Calculated properties

tetragonal MgSc3Ru2 (110) (space group P4/mmm), 6.8 Å thick film / r2SCAN+D3(BJ)-ATM / surface energy γ 1.90 J m⁻²